Computed values

Calculations on trigonal Ba2CaS3 in No. 164 with PET-OMAD-S (machine-learned potential) yield an elastic constant C44 of 37.68 GPa, a polycrystalline Poisson's ratio ν (Hill average) of 0.259, a speed of sound (longitudinal, polycrystalline) of 4.619 km s⁻¹, a vt (polycrystal) of 2.635 km s⁻¹ and a θD from elastic constants of 285.4 K.